Relaxed structures from a DFT study of interstitial B near the interface of amorphous Al2O3 on amorphous InGa3Zn2O8

They can include metastable forms and reference structures, such as a clean host or a free molecule. Learned potentials proposed many of the starting structures, and made any amorphous part.

A periodic cell (Al52BGa30In10O158Zn20, charge +2, net moment 1 μB), relaxed in r2SCAN:
271
Lattice="11 0 0 0 11 0 0 0 25.3497" pbc="T T T"
O 7.829 9.234 0.235
O 0.262 9.843 0.299
In 2.41 3.854 0.436
Zn 7.391 0.087 0.728
Zn 3.556 0.638 0.665
O 5.54 7.135 0.756
Ga 5.82 5.27 1.02
Ga 3.488 7.258 1.029
Ga 9.542 9.007 0.988
O 5.868 3.159 1.141
O 1.556 7.706 1.243
O 3.742 5.305 1.31
O 7.823 5.723 1.391
In 0.103 6.213 1.444
O 9.089 3.693 1.47
B 8.878 5.026 1.613
O 0.154 0.962 1.736
O 2.978 2.274 1.7
O 3.289 10.091 1.743
Zn 10.885 2.826 1.889
Zn 1.443 9.715 1.857
O 6.159 0.298 2.227
O 8.886 10.471 2.171
O 0.879 4.392 2.394
O 9.885 7.793 2.444
Ga 5.971 2.058 2.588
O 3.915 7.771 2.812
O 5.8 5.433 2.991
Ga 10.188 0.297 3.216
Zn 4.058 4.579 3.177
O 7.202 8.047 3.268
Ga 2.785 1.984 3.488
Ga 5.587 7.27 3.454
Ga 3.816 9.807 3.467
O 7.398 2.553 3.635
O 0.456 9.892 3.599
In 7.199 10.081 3.612
O 4.61 2.648 3.797
Zn 7.184 4.441 3.934
O 0.975 6.676 3.863
Ga 10.927 8.158 3.971
Zn 8.558 7.07 4.099
O 2.934 0.346 4.17
O 10.076 1.875 4.204
Ga 1.21 4.76 4.181
Zn 2.818 7.092 4.45
O 5.343 9.698 4.467
O 1.728 2.887 4.651
O 3.047 5.148 4.704
O 8.583 5.357 4.796
O 8.719 10.782 4.889
Ga 8.322 1.69 5.036
O 2.854 8.916 5.049
O 4.984 7.202 5.225
Zn 1.627 10.466 5.182
Ga 5.363 2.505 5.529
O 9.854 7.97 5.456
O 6.101 4.176 5.688
O 6.575 1.138 5.77
Zn 10.732 2.803 5.862
O 0.477 4.658 5.9
Ga 4.483 8.833 6.06
Zn 4.875 5.655 6.275
O 8.784 2.789 6.509
In 2.397 3.841 6.633
O 0.475 10.257 6.638
Zn 10.758 6.315 6.69
In 9.203 9.671 6.702
O 4.018 2.447 6.757
In 7.856 4.907 6.769
O 4.48 10.479 6.992
O 7.135 9.27 7.133
Ga 6.268 10.878 7.135
O 1.451 7.077 7.293
O 0.957 2.395 7.488
O 6.264 6.115 7.64
O 3.685 5.092 7.719
Ga 0.912 8.72 7.739
O 9.359 5.784 7.806
Zn 1.467 0.52 7.853
O 4.186 8.129 7.876
O 9.047 0.251 8.153
O 10.161 8.668 8.352
O 6.207 1.173 8.519
Ga 4.518 1.945 8.461
In 8.125 2.148 8.505
Zn 2.948 6.716 8.684
O 7.194 4.038 8.812
In 6.207 7.911 8.778
O 1.994 9.71 8.782
Ga 3.884 9.877 8.757
Ga 5.449 4.891 8.92
O 3.234 0.792 8.97
Ga 0.417 2.753 9.268
Zn 8.886 5.071 9.538
O 9.681 3.205 9.581
O 4.606 3.329 9.667
O 5.524 9.74 9.663
O 0.301 0.921 9.816
O 1.675 3.993 9.79
Ga 9.538 7.885 9.869
Ga 9.646 10.979 9.897
O 4.872 6.331 9.961
O 7.797 7.369 9.971
Zn 1.975 0.135 10.429
Zn 6.361 0.232 10.546
O 2.058 7.002 10.515
O 8.216 1.037 10.574
O 10.056 6.29 10.607
Ga 3.151 3.379 10.804
O 9.869 9.462 10.949
In 0.826 5.428 11.217
O 3.065 9.798 11.216
O 2.516 1.806 11.518
In 9.214 2.597 11.723
Ga 4.519 6.382 11.773
Zn 7.941 6.382 11.764
Ga 2.226 8.312 11.84
O 5.353 1.053 11.995
O 0.056 3.563 12.046
O 3.551 4.72 12.017
O 8.205 4.465 12.053
O 6.147 6.928 12.404
Zn 3.754 0.138 12.49
O 10.336 1.053 12.788
Ga 1.114 1.564 12.761
Ga 9.916 9.125 12.826
O 3.524 7.496 12.921
O 8.548 7.884 12.975
O 0.689 8.361 12.974
O 0.739 5.673 13.308
O 2.025 0.048 13.418
Ga 6.208 1.888 13.358
Ga 6.783 8.286 13.524
O 8.056 2.127 13.59
O 6.01 3.703 13.602
Zn 4.122 4.137 13.743
O 6.578 10.08 13.726
Al 0.204 4.091 13.838
Al 7.846 4.122 13.77
O 1.401 2.793 14.028
Al 0.763 7.107 14.275
O 9.744 10.046 14.413
O 9.563 4.035 14.536
Ga 9.478 0.949 14.567
O 7.535 5.633 14.738
Al 3.79 7.528 14.765
O 4.238 5.729 14.964
O 3.43 9.325 15.047
O 5.545 1.394 15.07
O 5.795 7.645 15.052
Al 2.065 10.495 15.072
O 2.152 6.858 15.274
O 10.382 7.316 15.316
Al 6.506 10.877 15.271
O 3.34 3.459 15.491
Al 5.913 5.816 15.572
Al 8.812 6.528 15.68
Al 1.546 2.525 15.797
O 0.867 4.317 15.84
Al 2.579 5.164 15.834
O 8.097 0.393 15.882
O 10.589 1.917 15.861
Al 9.996 9.031 15.933
O 2.368 0.962 16
O 8.302 8.245 16.04
O 0.746 9.687 15.98
Al 4.847 2.722 16.133
Al 9.88 3.584 16.332
O 5.883 4.15 16.422
O 5.794 9.842 16.479
Al 6.633 8.244 16.693
Al 4.132 9.384 16.69
O 8.182 2.891 16.924
O 9.072 5.208 16.881
O 4.157 7.677 17.011
O 6.765 6.396 17.127
Al 7.398 4.446 17.305
Al 8.06 1.23 17.447
O 4.425 1.977 17.635
O 2.675 5.315 17.587
O 3.009 10.225 17.634
O 1.654 2.58 17.734
Al 1.254 9.664 17.703
Al 2.802 1.051 17.883
O 10.267 9.153 18.023
Al 2.962 6.999 18.11
O 10.438 3.499 18.152
O 1.505 7.995 18.157
O 6.639 0.64 18.327
Al 1.281 4.349 18.308
O 6.935 8.574 18.421
O 1.009 0.225 18.542
O 9.448 0.818 18.464
Al 0.019 1.808 18.48
O 0.238 5.779 18.545
Al 10.854 7.496 18.841
Al 9.574 5.101 18.866
Al 7.346 6.872 18.873
O 7.628 4.804 19.028
O 9.098 6.909 19.018
Al 5.245 1.588 19.19
Al 6.479 10.092 19.347
Al 9.524 10.239 19.316
O 3.522 0.971 19.643
O 4.858 9.371 19.715
O 3.518 6.817 19.762
O 6.054 6.454 20.032
O 6.062 2.954 20.108
O 1.906 4.224 20.061
O 0.517 1.876 20.208
O 8.035 10.027 20.236
Al 1.062 0.144 20.439
Al 6.306 4.727 20.448
O 5.825 0.512 20.643
O 9.922 4.773 20.594
O 0.282 7.634 20.572
Al 4.987 7.814 20.642
O 2.227 9.764 20.577
O 10.522 10.299 20.738
Al 3.889 10.526 20.666
Al 2.979 5.482 20.765
Al 1.246 3.04 21.24
O 4.422 4.629 21.364
Al 0.045 6.028 21.362
Al 6.631 1.9 21.477
Al 1.836 8.17 21.49
O 6.318 8.467 21.708
O 7.356 4.84 21.945
O 1.788 6.211 21.851
O 3.653 8.137 21.899
Al 7.68 9.467 21.887
O 8.318 2.263 22.056
Al 9.13 4.205 22.122
O 1.085 0.353 22.245
O 2.665 2.467 22.218
O 0.17 3.708 22.443
O 3.981 10.945 22.5
Al 4.115 3.406 22.587
Al 10.731 10.108 22.553
O 9.91 6.082 22.698
O 9.186 8.994 22.719
O 5.623 2.47 22.846
O 7.166 10.947 22.921
Al 2.518 0.838 23.029
O 0.908 8.768 23.043
Al 6.666 5.699 23.334
Al 8.514 1.103 23.402
O 5.108 6.356 23.469
Al 4.267 7.846 23.489
Al 5.429 10.742 23.539
Al 9.323 7.432 23.586
O 10.057 0.365 23.846
O 9.227 3.983 23.984
Al 10.993 3.97 24.145
O 7.66 6.993 24.064
O 5.394 9.096 24.209
O 3.91 3.452 24.371
O 2.102 0.604 24.705
Al 5.486 2.647 24.717
O 6.549 4.417 24.651
O 2.941 7.877 24.66
Al 1.116 8.314 24.791
O 5.176 0.864 24.915
O 7.775 1.677 24.939
Al 6.613 8.081 25.041
O 0.92 5.171 25.055
O 10.317 7.621 25.067
Al 0.367 0.733 25.226
O 0.425 2.6 25.174
Ga 8.063 3.458 25.25

A periodic cell (Al52BGa30In10O158Zn20, charge +3), relaxed in r2SCAN:
271
Lattice="11 0 0 0 11 0 0 0 25.3497" pbc="T T T"
In 2.527 3.571 0.308
O 7.76 9.234 0.258
O 0.243 9.848 0.3
Zn 7 0.026 0.44
Zn 3.763 0.274 0.485
O 5.538 6.973 0.747
Ga 5.622 5.076 0.941
Ga 9.509 9.118 0.947
O 5.909 3.084 1.043
Ga 3.412 7.138 1.031
O 1.535 7.769 1.24
O 3.64 5.163 1.274
In 0.056 6.34 1.328
O 3.337 1.984 1.411
O 9.238 3.265 1.444
O 0.325 0.911 1.768
O 8.362 5.424 1.795
Zn 1.425 9.743 1.902
O 3.289 10.049 1.872
B 9.284 4.496 2.059
O 6.116 0.296 2.176
O 8.922 10.473 2.178
Zn 10.972 2.693 2.364
O 9.867 7.812 2.4
Ga 5.957 2.063 2.545
O 10.485 4.767 2.738
O 3.827 7.572 2.787
O 5.752 5.337 2.905
Ga 2.842 1.95 3.13
O 1.694 3.418 3.09
O 7.084 8.04 3.082
Ga 10.206 0.248 3.231
Zn 3.94 4.618 3.248
Zn 8.44 6.74 3.337
Ga 5.524 7.197 3.35
In 7.206 10.048 3.494
O 7.405 2.552 3.589
O 0.424 9.831 3.639
Ga 3.799 10.001 3.595
O 4.565 2.663 3.743
O 1.008 6.704 3.8
Zn 7.11 4.418 3.963
Ga 10.813 8.107 4.007
Ga 1.093 4.874 4.125
O 2.794 0.544 4.226
O 10.176 1.86 4.232
Zn 2.824 7.122 4.486
O 5.365 9.769 4.479
O 2.944 5.092 4.84
O 8.398 5.533 4.791
O 8.67 10.8 4.866
Ga 8.245 1.67 5.004
O 2.877 9.004 5.024
O 4.929 7.211 5.158
Zn 1.552 10.469 5.189
Ga 5.223 2.537 5.52
O 10.02 8 5.618
O 6.475 1.193 5.731
O 6.02 4.181 5.701
O 0.494 4.512 5.818
Ga 4.524 8.855 6.044
Zn 10.552 2.827 6.073
Zn 4.871 5.709 6.283
O 8.665 2.774 6.475
O 3.862 2.54 6.749
In 7.804 4.992 6.737
Zn 10.719 6.374 6.663
In 9.178 9.679 6.708
O 0.468 10.312 6.697
In 2.317 4.056 6.882
O 4.442 10.522 6.966
O 7.099 9.319 7.132
Ga 6.231 10.93 7.093
O 1.451 7.061 7.298
O 0.916 2.456 7.515
O 6.267 6.176 7.637
O 9.485 5.51 7.74
Ga 0.889 8.722 7.738
O 3.728 5.21 7.798
O 4.213 8.164 7.843
Zn 1.438 0.551 7.89
O 9.02 0.286 8.142
Ga 4.452 1.987 8.428
O 10.143 8.67 8.374
O 6.143 1.218 8.484
In 8.056 2.179 8.515
Zn 2.975 6.831 8.738
Ga 3.867 9.911 8.721
O 7.176 4.091 8.82
In 6.213 7.962 8.8
O 1.998 9.667 8.812
Ga 5.454 4.941 8.947
O 3.183 0.817 8.957
Ga 0.38 2.769 9.337
Zn 8.889 5.096 9.527
O 9.63 3.187 9.595
O 4.581 3.356 9.651
O 1.685 4.016 9.738
O 5.488 9.776 9.663
O 0.291 0.922 9.81
Ga 9.616 0.002 9.885
O 7.823 7.338 9.937
Ga 9.55 7.927 9.925
O 4.897 6.389 9.985
Zn 1.966 0.146 10.456
O 2.091 7.05 10.539
Zn 6.311 0.256 10.566
O 8.169 1.039 10.57
O 10.088 6.303 10.57
Ga 3.148 3.399 10.812
O 9.859 9.505 10.97
In 0.861 5.474 11.19
O 3.058 9.841 11.27
O 2.479 1.845 11.532
In 9.162 2.599 11.721
Ga 4.517 6.421 11.795
Zn 7.923 6.398 11.774
Ga 2.236 8.35 11.884
O 5.324 1.093 12.015
O 0.038 3.582 11.951
O 3.533 4.753 12.014
O 8.221 4.497 12.081
O 6.147 6.964 12.413
Zn 3.75 0.157 12.55
O 10.327 1.11 12.812
Ga 1.116 1.597 12.812
Ga 9.915 9.149 12.851
O 3.523 7.516 12.955
O 8.544 7.914 12.96
O 0.685 8.373 12.988
O 0.71 5.681 13.292
Ga 6.193 1.926 13.372
O 2.01 0.09 13.461
Ga 6.784 8.314 13.544
O 8.043 2.167 13.6
O 5.999 3.743 13.601
Al 0.11 4.101 13.696
O 6.58 10.109 13.735
Al 7.837 4.149 13.795
Zn 4.113 4.183 13.752
O 1.322 2.882 14.063
Al 0.756 7.104 14.279
O 9.768 10.068 14.436
Ga 9.48 0.974 14.592
O 9.573 4.074 14.558
O 7.537 5.657 14.761
Al 3.784 7.546 14.811
O 4.245 5.752 14.989
O 5.538 1.419 15.076
O 5.806 7.665 15.067
O 3.42 9.354 15.053
Al 2.046 10.512 15.113
O 2.14 6.849 15.278
O 10.378 7.321 15.315
Al 6.508 10.906 15.283
O 3.33 3.477 15.484
Al 5.917 5.836 15.597
Al 8.817 6.537 15.713
Al 1.502 2.551 15.836
O 8.104 0.425 15.88
O 10.579 1.943 15.878
Al 2.593 5.176 15.877
O 2.345 0.993 16.013
Al 10.009 9.029 15.952
O 0.749 9.681 16.025
Al 4.84 2.749 16.139
O 0.895 4.321 16.087
O 8.313 8.259 16.064
Al 9.896 3.618 16.376
O 5.885 4.168 16.436
O 5.795 9.861 16.481
Al 6.635 8.26 16.705
Al 4.13 9.421 16.693
O 8.18 2.921 16.947
O 9.064 5.228 16.919
O 4.139 7.709 16.987
O 6.748 6.417 17.161
Al 7.391 4.47 17.342
Al 8.08 1.256 17.45
O 4.419 1.996 17.635
O 2.739 5.347 17.623
O 2.995 10.244 17.644
O 1.647 2.559 17.793
Al 1.245 9.652 17.758
Al 2.8 1.073 17.89
Al 3 7.024 18.143
O 10.299 9.13 18.068
O 10.407 3.495 18.205
Al 1.282 4.373 18.229
O 6.645 0.653 18.284
O 1.531 7.995 18.251
O 6.927 8.587 18.425
O 9.454 0.831 18.486
O 0.986 0.221 18.594
Al 0.024 1.833 18.55
O 0.234 5.772 18.558
Al 9.589 5.101 18.937
Al 7.366 6.902 18.915
Al 10.877 7.464 18.945
O 7.579 4.872 19.068
O 9.112 6.909 19.089
Al 5.267 1.606 19.175
Al 6.491 10.127 19.33
Al 9.562 10.242 19.309
O 3.542 0.969 19.636
O 4.866 9.379 19.695
O 3.629 6.827 19.774
O 1.956 4.261 20.039
O 6.1 2.976 20.073
O 6.183 6.603 20.245
O 8.065 9.964 20.187
O 0.545 1.901 20.276
Al 1.047 0.149 20.468
Al 6.283 4.769 20.487
O 5.92 0.523 20.591
O 2.181 9.727 20.562
Al 3.82 10.489 20.595
O 9.923 4.703 20.663
O 0.292 7.497 20.683
Al 4.98 7.886 20.695
Al 3.044 5.491 20.755
O 10.506 10.314 20.776
Al 1.397 3.054 21.234
O 4.489 4.607 21.318
Al 6.723 1.896 21.395
Al 0.167 5.82 21.531
Al 1.826 8.131 21.524
O 1.926 6.232 21.908
O 3.662 8.164 21.936
O 6.174 8.925 21.899
Al 7.801 9.553 21.866
O 8.401 2.302 21.954
O 7.338 4.83 21.993
Al 9.029 4.165 22.114
O 2.789 2.405 22.209
O 1.115 0.357 22.263
O 4.019 10.877 22.385
O 0.544 3.99 22.453
Al 4.242 3.36 22.551
Al 10.755 10.134 22.584
O 9.239 8.977 22.719
O 5.755 2.457 22.773
O 9.918 5.994 22.8
O 7.329 -0.001 22.87
Al 2.602 0.759 23.005
O 0.926 8.787 23.066
Al 5.56 10.365 23.159
Al 8.576 1.226 23.389
Al 6.697 5.707 23.381
O 5.107 6.283 23.4
Al 4.217 7.734 23.52
Al 9.339 7.417 23.566
O 10.079 0.414 23.875
O 9.352 3.711 23.923
O 7.657 7.056 24.029
Al 0.101 3.908 24.135
O 4.13 3.364 24.337
O 5.31 8.974 24.296
Al 5.68 2.374 24.614
O 2.204 0.34 24.661
O 5.33 0.577 24.709
O 2.887 7.727 24.661
O 7.598 1.799 24.809
O 6.756 4.585 24.776
Al 1.131 8.373 24.797
O 0.747 2.489 24.97
O 10.305 7.633 25.065
Al 6.577 8.02 25.09
Al 0.488 0.703 25.215
Ga 8.158 3.504 25.322
O 0.873 5.006 25.314

A periodic cell (Al52BGa30In10O158Zn20, charge +1), relaxed in r2SCAN:
271
Lattice="11 0 0 0 11 0 0 0 25.3497" pbc="T T T"
O 7.825 9.295 0.21
O 0.329 9.947 0.298
In 2.457 3.865 0.35
Zn 7.269 0.129 0.697
Zn 3.585 0.667 0.691
O 5.585 7.073 0.675
Ga 9.571 9.17 0.947
Ga 3.502 7.217 1.011
O 5.851 3.181 1.127
Ga 5.882 5.234 1.05
O 1.554 7.721 1.25
O 9.149 3.744 1.282
O 3.777 5.3 1.273
B 9.061 5.11 1.532
O 7.865 5.7 1.487
In 0.087 6.216 1.494
O 0.143 1.129 1.636
O 3.005 2.299 1.686
Zn 10.971 3.008 1.65
O 3.298 10.119 1.76
Zn 1.462 9.673 1.883
O 8.865 10.635 2.113
O 6.107 0.348 2.248
O 1.069 4.387 2.394
O 9.827 8.025 2.465
Ga 5.952 2.117 2.601
O 3.901 7.766 2.78
O 5.777 5.453 3.01
Ga 10.226 0.433 3.102
O 7.092 8.11 3.098
Zn 4.001 4.646 3.154
Zn 8.476 6.815 3.234
Ga 2.763 2.064 3.478
Ga 5.548 7.288 3.481
Ga 3.835 9.91 3.483
O 7.402 2.583 3.631
O 0.418 9.977 3.571
In 7.206 10.093 3.567
O 4.596 2.72 3.809
O 0.855 6.736 3.843
Zn 7.182 4.454 3.948
Ga 10.791 8.245 4.035
O 2.921 0.423 4.169
Ga 1.192 4.806 4.18
O 10.072 1.857 4.268
Zn 2.718 7.177 4.341
O 5.347 9.766 4.493
O 1.739 2.939 4.701
O 3.015 5.252 4.697
O 8.481 5.602 4.696
O 8.616 10.795 4.924
Ga 8.307 1.708 5.043
O 2.839 8.972 5.012
Zn 1.585 10.519 5.141
O 4.986 7.265 5.24
Ga 5.334 2.582 5.544
O 6.081 4.247 5.697
O 10.084 8.119 5.692
O 6.553 1.235 5.822
Zn 10.719 2.846 5.87
O 0.446 4.722 5.896
Ga 4.451 8.877 6.051
Zn 4.827 5.715 6.265
O 8.755 2.904 6.465
In 2.366 3.9 6.645
Zn 10.74 6.406 6.632
In 7.842 5.074 6.684
In 9.158 9.729 6.707
O 0.528 10.383 6.677
O 3.995 2.502 6.78
O 4.445 10.526 7
Ga 6.237 10.929 7.122
O 7.106 9.326 7.205
O 1.386 7.137 7.429
O 0.936 2.464 7.506
O 6.232 6.175 7.637
O 3.664 5.141 7.729
Ga 0.858 8.815 7.74
Zn 1.539 0.604 7.83
O 9.328 5.904 7.782
O 4.169 8.167 7.866
O 9.027 0.359 8.085
In 8.088 2.221 8.442
O 6.182 1.198 8.547
Ga 4.504 1.985 8.473
O 10.137 8.92 8.497
Zn 2.921 6.779 8.69
O 7.17 4.098 8.799
In 6.187 7.954 8.787
O 1.991 9.724 8.831
Ga 3.862 9.9 8.752
Ga 5.427 4.934 8.904
O 3.208 0.843 8.995
Ga 0.38 2.764 9.286
Zn 8.87 5.105 9.471
O 9.64 3.236 9.556
O 4.591 3.366 9.683
O 5.467 9.753 9.706
O 0.265 0.94 9.838
O 1.664 3.992 9.804
Ga 9.642 10.934 9.802
Ga 9.512 7.922 9.897
O 4.853 6.362 9.967
O 7.774 7.394 9.995
Zn 1.925 0.123 10.431
Zn 6.353 0.251 10.53
O 8.214 1.002 10.542
O 10.042 6.303 10.58
O 2.083 7.008 10.57
Ga 3.135 3.376 10.818
O 9.822 9.487 11.005
In 0.816 5.45 11.177
O 3.014 9.822 11.281
O 2.501 1.812 11.572
In 9.162 2.543 11.682
Zn 7.924 6.347 11.757
Ga 4.492 6.384 11.775
Ga 2.22 8.318 11.894
O 5.346 1.041 12.013
O 0.009 3.541 11.951
O 3.535 4.717 12.035
O 8.215 4.438 12.095
O 6.133 6.882 12.424
Zn 3.729 0.156 12.509
O 10.327 1.087 12.846
Ga 1.114 1.559 12.824
Ga 9.887 9.101 12.845
O 3.524 7.486 12.96
O 8.539 7.836 13
O 0.672 8.336 13.009
O 0.672 5.637 13.291
Ga 6.195 1.859 13.382
O 2.007 0.057 13.482
Ga 6.772 8.241 13.538
O 8.041 2.105 13.609
O 5.998 3.672 13.634
Al 0.077 4.051 13.671
Zn 4.119 4.129 13.75
Al 7.834 4.082 13.797
O 6.576 10.035 13.752
O 1.298 2.855 14.08
Al 0.739 7.056 14.278
O 9.743 10.017 14.436
Ga 9.468 0.928 14.594
O 9.567 4.017 14.571
O 7.526 5.585 14.772
Al 3.778 7.491 14.807
O 4.238 5.694 14.996
O 5.532 1.35 15.089
O 5.802 7.602 15.079
O 3.404 9.293 15.067
Al 2.033 10.454 15.122
O 2.131 6.785 15.265
O 10.371 7.263 15.33
Al 6.499 10.836 15.292
O 3.321 3.418 15.488
Al 5.909 5.77 15.605
Al 8.808 6.474 15.711
Al 1.481 2.494 15.846
O 8.091 0.351 15.9
O 10.574 1.886 15.896
Al 2.59 5.118 15.869
Al 9.987 8.976 15.939
O 2.321 0.936 16.022
O 0.719 9.63 16.032
Al 4.823 2.679 16.145
O 0.887 4.265 16.14
O 8.305 8.198 16.07
Al 9.89 3.558 16.384
O 5.867 4.101 16.458
O 5.784 9.798 16.499
Al 6.631 8.2 16.711
Al 4.117 9.358 16.706
O 8.174 2.842 16.92
O 9.062 5.164 16.913
O 4.132 7.646 16.988
O 6.76 6.348 17.158
Al 7.4 4.388 17.328
Al 8.061 1.188 17.467
O 4.386 1.905 17.629
O 2.73 5.303 17.609
O 2.958 10.17 17.632
O 1.627 2.498 17.8
Al 1.207 9.589 17.767
Al 2.756 0.99 17.902
Al 2.974 6.977 18.132
O 10.275 9.078 18.108
O 10.378 3.433 18.232
Al 1.272 4.328 18.203
O 1.493 7.927 18.237
O 6.632 0.584 18.326
O 6.955 8.522 18.434
O 9.444 0.781 18.496
O 0.978 0.17 18.594
Al 0.012 1.776 18.555
O 0.209 5.703 18.599
Al 7.348 6.822 18.899
Al 9.566 5.024 18.971
Al 10.851 7.403 18.972
O 7.617 4.703 19.061
O 9.083 6.826 19.108
Al 5.205 1.493 19.166
Al 9.546 10.206 19.347
Al 6.48 10.027 19.357
O 3.495 0.875 19.647
O 4.846 9.299 19.66
O 3.579 6.798 19.759
O 1.985 4.215 19.978
O 6.052 6.387 20.027
O 6.028 2.847 20.085
O 8.047 10.011 20.238
O 0.537 1.853 20.281
Al 6.216 4.647 20.421
Al 1.079 0.103 20.478
O 5.782 0.393 20.613
Al 5.007 7.769 20.631
O 2.199 9.689 20.581
O 9.854 4.689 20.743
Al 3.041 5.449 20.728
O 0.277 7.447 20.701
Al 3.878 10.411 20.675
O 10.532 10.268 20.779
Al 1.434 3.022 21.177
O 4.466 4.552 21.309
Al 6.571 1.756 21.429
Al 1.851 8.099 21.533
Al 0.214 5.777 21.574
O 6.376 8.413 21.636
O 8.281 2.124 21.902
Al 8.846 3.89 21.944
O 7.273 4.757 21.919
O 1.983 6.237 21.88
O 3.711 8.2 21.891
Al 7.722 9.41 21.876
O 2.805 2.367 22.137
O 1.125 0.31 22.28
O 0.678 4.031 22.359
O 4.011 10.883 22.507
Al 4.189 3.357 22.577
Al 10.761 10.078 22.585
O 9.221 8.949 22.716
O 5.68 2.396 22.825
O 7.173 10.905 22.88
Al 2.578 0.809 23.023
O 10.271 6.034 23.055
O 0.94 8.752 23.075
Al 6.678 5.694 23.315
Al 8.501 1.066 23.367
O 5.107 6.309 23.364
Al 4.281 7.806 23.48
Al 5.448 10.684 23.54
Al 9.421 7.42 23.631
O 9.329 3.75 23.679
O 10.054 0.38 23.822
Al 0.055 4.298 23.964
O 7.717 6.974 24.023
O 5.445 9.036 24.172
O 4.01 3.412 24.345
O 6.661 4.414 24.619
O 2.163 0.689 24.701
Al 5.601 2.597 24.711
O 2.972 7.878 24.667
O 7.693 1.732 24.834
Al 1.132 8.321 24.828
O 5.24 0.801 24.928
O 0.485 2.754 24.988
Al 6.673 8.067 25.039
Ga 8.207 3.483 25.089
O 1.033 5.284 25.075
O 10.309 7.765 25.122
Al 0.418 0.848 25.166
